AM05 predicts that CdSb (Pbca) has a theoretical energy gap of 0.00 eV. Experiment gives CdSb (Pbca) a band gap of 0.5 eV.